compound  case  theory  remark  result
decomposition of adsorbed Rh(CO)2 to adsorbed Rh(CO) and adsorbed CO on the Rh(211) surface  -  optB88-vdW//rev-vdW-DF2  the same calculation in rev-vdW-DF2 missed its lab check  activation barrier from the adsorbed reactant 0.18 eV
N-N bond scission in adsorbed N2 to give 2 N* on Ir(211)  -  rev-vdW-DF2  this method missed its lab check; a much lower path may exist  activation barrier from the adsorbed reactant 1.50 eV; energy of the transition state relative to the gas-phase reactant 0.51 eV
reaction Cu(hfac)2* → Cu(hfac)* + hfac* on Al-terminated θ-CuAl2(001) precovered with 2.7 CH3 per nm²  1.83 nm² cell, hfac: hexafluoroacetylacetonate  optB88-vdW//rev-vdW-DF2  the same calculation in rev-vdW-DF2 missed its lab check on clean surfaces' barriers; the surface itself rearranges; it may split as it lands; the saddle has no imaginary mode on a rigid slab  activation barrier from the adsorbed reactant 0.08 eV
decomposition of adsorbed CHCO to adsorbed CH and adsorbed CO on the W(110) surface  -  r2SCAN+rVV10//rev-vdW-DF2  the same calculation in rev-vdW-DF2 missed its lab check  activation barrier from the adsorbed reactant 0.83 eV
BH3* → BH2* + H* on Mo(110) precovered with 8.0 O/nm²  1.12 nm² cell  RPBE//rev-vdW-DF2  the layer rearranges into a higher form than its reference, and a lower one may exist  activation barrier from the adsorbed reactant 0.22 eV
SiH2F2* dissociation to SiH2F* + F* on Ni-terminated δ-Ni2Si(100) (cell axes ordered b < a < c)  -  rev-vdW-DF2  this method missed its lab check; it probably has a faster way to split  activation barrier from the adsorbed reactant 0.96 eV; energy of the transition state relative to the gas-phase reactant -0.81 eV
SiHN(CH3)2* → SiN(CH3)2* + H* on the Si-terminated tetragonal MoSi2(112) surface  -  r2SCAN+rVV10//rev-vdW-DF2  the same calculation in rev-vdW-DF2 missed its lab check; the surface itself rearranges; a lower path, on which other bonds change too, may exist; the barrier may be too low, as DFT didn't follow the whole path  activation barrier from the adsorbed reactant 0.98 eV
breakup of surface-bound Ru(PF3) into surface-bound Ru and PF3 fragments on (0001)-oriented ruthenium predosed with phosphorus to a surface density of 5.9 atoms/nm²  1.02 nm² cell  optB88-vdW//rev-vdW-DF2  the same calculation in rev-vdW-DF2 missed its lab check on clean surfaces' barriers; the surface itself rearranges; the barrier may be too low, as DFT didn't follow the whole path  activation barrier from the adsorbed reactant 1.35 eV
Al(N(CH3)2)I* → AlI* + N(CH3)2* on the Al-terminated Al3Ti(110) surface  -  r2SCAN+rVV10//rev-vdW-DF2  the same calculation in rev-vdW-DF2 missed its lab check  activation barrier from the adsorbed reactant 1.08 eV
surface step CHCHC(ads) → CHC(ads) + CH(ads) on CsCl-structured RuSi(110) with mixed Ru/Si termination  -  rev-vdW-DF2  this method missed its lab check  activation barrier from the adsorbed reactant 1.49 eV
reaction Mo(N(CH3)2)4(NH)* → Mo(N(CH3)2)4* + NH* on Mo/N-terminated β-Mo2N(001)  -  optB88-vdW//rev-vdW-DF2  the same calculation in rev-vdW-DF2 missed its lab check  activation barrier from the adsorbed reactant 1.16 eV
AlBrI2(ads) → AlBrI(ads) + I(ads) on Al-terminated γ-TiAl(110)  -  rev-vdW-DF2  this method missed its lab check; the saddle is mainly another motion than the bond's breaking  activation barrier from the adsorbed reactant 0.02 eV; energy of the transition state relative to the gas-phase reactant -2.23 eV
dissociation of Al(CH3CH(CH2)CH3)Br2* into AlBr2* and CH3CH(CH2)CH3* on Al-terminated Al3Ta(110)  -  optB88-vdW//rev-vdW-DF2  the same calculation in rev-vdW-DF2 missed its lab check  activation barrier from the adsorbed reactant 0.56 eV; energy of the transition state relative to the gas-phase reactant -1.70 eV
the reaction cyclo[C(CH2CH3)CH2CH2CHCH]* → EtCpH* + H* on Al/Ir-terminated IrAl(110)  EtCpH: 1-ethylcyclopentadiene  RPBE//rev-vdW-DF2  the barrier may be too low, as DFT didn't follow the whole path  activation barrier from the adsorbed reactant 0.65 eV
reaction Ni(CO)4* → Ni(CO)3* + CO* on Al/Ni-terminated NiAl(110) precovered with 4.3 C2H5 per nm²  0.94 nm² cell  rev-vdW-DF2  this method missed its lab check on clean surfaces' barriers; the layer rearranges into a higher form than its reference, and a lower one may exist  activation barrier from the adsorbed reactant 0.70 eV; energy of the transition state relative to the gas-phase reactant 0.43 eV
reaction CHCHCCH* → C2H2* + CHC* on Si-terminated IrSi(011) (axes b < a < c)  -  optB88-vdW//rev-vdW-DF2  the same calculation in rev-vdW-DF2 missed its lab check  activation barrier from the adsorbed reactant 2.39 eV
the reaction AlH2(CH3)* → AlH2* + CH3* on Al/Sc-terminated Al3Sc(111)  -  rev-vdW-DF2  this method missed its lab check  activation barrier from the adsorbed reactant 0.83 eV; energy of the transition state relative to the gas-phase reactant -1.14 eV
reaction SiClI2* → SiClI* + I* on Si-terminated ZrSi2(021) (axes c < a < b)  -  rev-vdW-DF2  this method missed its lab check  activation barrier from the adsorbed reactant 0.26 eV
reaction Ti(N(CH3)2)2Cp(NH)* → Ti(HN(CH3)2)(N(CH3)2)CpN* on N/Ti-terminated TiN(100)  -  RPBE//rev-vdW-DF2  a much lower path may exist  activation barrier from the adsorbed reactant 0.57 eV
dissociation of adsorbed SiCl(CH3)2 into adsorbed Si(CH3)2 and Cl on Cu(111)  -  r2SCAN+rVV10//rev-vdW-DF2  the same calculation in rev-vdW-DF2 missed its lab check  activation barrier from the adsorbed reactant 0.20 eV
the reaction Ti(CH3CH(CH3)O)4* → Ti(CH3CH(CH3)O)3(CH3C(CH3)O)* + H* on Si-terminated C54-TiSi2(111)  -  rev-vdW-DF2  this method missed its lab check; DFT didn't follow the whole path  activation barrier from the adsorbed reactant 1.06 eV; energy of the transition state relative to the gas-phase reactant -0.77 eV
CH(ads) → C(ads) + H(ads) over Si-terminated CoSi2 (111)  -  r2SCAN+rVV10//rev-vdW-DF2  the same calculation in rev-vdW-DF2 missed its lab check; the surface itself rearranges  activation barrier from the adsorbed reactant 1.39 eV
the reaction C2H5* → CH3* + CH2* on Co/Si-terminated CoSi(100)  -  optB88-vdW//rev-vdW-DF2  the same calculation in rev-vdW-DF2 missed its lab check  activation barrier from the adsorbed reactant 1.33 eV
TaBr5* → TaBr4* + Br* on the Si-terminated TaSi2(10-12) surface  -  rev-vdW-DF2  this method missed its lab check  activation barrier from the adsorbed reactant 0.18 eV; energy of the transition state relative to the gas-phase reactant -1.98 eV